Computed values

1. TaMo6 (R-3m), +2% biaxial strain in the (0001) plane, other dimensions held: EAM (force field) frequency of the lowest Γ-point optical mode (negative values denote imaginary frequencies) 130.3 1/cm
2. tetragonal YGa4N5 (I4/m, No. 87): PET-OMAD-S+D3(BJ) (machine-learned potential) frequency of the lowest Γ-point optical mode (negative values denote imaginary frequencies) -239.3 1/cm
3. SnPbBe2SeTe3 (Pm): SevenNet-l3i5 (machine-learned potential) frequency of the lowest Γ-point optical mode (negative values denote imaginary frequencies) 23.87 1/cm
4. orthorhombic NiCr (Pmma, No. 51): SevenNet-l3i5 (machine-learned potential) frequency of the lowest Γ-point optical mode (negative values denote imaginary frequencies) 80.58 1/cm
5. ScGa2 (P6/mmm): hybrid DFT (HSE06) frequency of the lowest Γ-point optical mode (negative values denote imaginary frequencies) 47.32 1/cm
6. Ni7Al (I4/mmm): PET-OMat-S (machine-learned potential) frequency of the lowest Γ-point optical mode (negative values denote imaginary frequencies) 151.2 1/cm
7. NaGeSb (P63mc), +1% biaxial strain in the (0001) plane: PET-OMat-S (machine-learned potential) frequency of the lowest Γ-point optical mode (negative values denote imaginary frequencies) 29.52 1/cm
8. stannite Cu2ZnGeTe4, +1.5% strain along the [100] axis, no transverse cell relaxation: DFT (r2SCAN) frequency of the lowest Γ-point optical mode (negative values denote imaginary frequencies) 56.26 1/cm
9. PdSn2 (Fm-3m): hybrid DFT (HSE06) frequency of the lowest Γ-point optical mode (negative values denote imaginary frequencies) 129.5 1/cm
10. cubic MgTiCuZn (F-43m, No. 216), (110)-plane biaxial strain: +2%: DFT (PBEsol) frequency of the lowest Γ-point optical mode (negative values denote imaginary frequencies) 108.5 1/cm
11. rhombohedral ordered Cd0.25Zn0.75Se (R3m, No. 160), (11-20)-plane biaxial strain: +2.4%: BLYP frequency of the lowest Γ-point optical mode (negative values denote imaginary frequencies) 34.51 1/cm
12. BaScSiF (P4/nmm): MACE-MPA-0 (machine-learned potential) frequency of the lowest Γ-point optical mode (negative values denote imaginary frequencies) 60.30 1/cm
13. tetragonal CdZnSi2As4 (I-4, No. 82): PBE0 frequency of the lowest Γ-point optical mode (negative values denote imaginary frequencies) 64.57 1/cm
14. delta-Al3Ni2 (P-3m1): MEAM (force field) frequency of the lowest Γ-point optical mode (negative values denote imaginary frequencies) 202.0 1/cm
15. 1T-PtS2, applied [1-100]–[0001] shear of +2.25%: rVV10 frequency of the lowest Γ-point optical mode (negative values denote imaginary frequencies) 273.8 1/cm
16. CaCdHgF6 (Imm2): DFT (PBEsol) frequency of the lowest Γ-point optical mode (negative values denote imaginary frequencies) 79.32 1/cm, ε∞ (isotropic average) 2.947, long-wavelength index of refraction (isotropic average) 1.717
17. monoclinic ordered Ge0.5Si1.5C3 (Cm, No. 8), under 10 GPa: PET-OMat-S (machine-learned potential) frequency of the lowest Γ-point optical mode (negative values denote imaginary frequencies) 150.2 1/cm
18. cubic GeF4 (I-43m, No. 217): r2SCAN+D3(BJ) frequency of the lowest Γ-point optical mode (negative values denote imaginary frequencies) 138.4 1/cm
19. Zr2Ti2CoIrSi4 (C222): DFT (PBEsol) frequency of the lowest Γ-point optical mode (negative values denote imaginary frequencies) 77.90 1/cm
20. tetragonal LaAs2O4Br (P4/mmm, No. 123): hybrid DFT (HSE06) frequency of the lowest Γ-point optical mode (negative values denote imaginary frequencies) -295.8 1/cm
21. tetragonal Cd8Al (I4/mmm, No. 139): SevenNet-l3i5 (machine-learned potential) frequency of the lowest Γ-point optical mode (negative values denote imaginary frequencies) 31.43 1/cm
22. tetragonal Y2FeZnC (P4/mmm, No. 123): DFT (PBEsol) frequency of the lowest Γ-point optical mode (negative values denote imaginary frequencies) 55.40 1/cm
23. tetragonal YTiC (P4/nmm, No. 129): hybrid DFT (HSE06) frequency of the lowest Γ-point optical mode (negative values denote imaginary frequencies) 122.8 1/cm
24. orthorhombic BaZnTe2O7 (Ama2, No. 40), under 5 GPa: DFT (PBEsol) frequency of the lowest Γ-point optical mode (negative values denote imaginary frequencies) 61.67 1/cm, ε∞ (isotropic average) 4.570, long-wavelength index of refraction (isotropic average) 2.138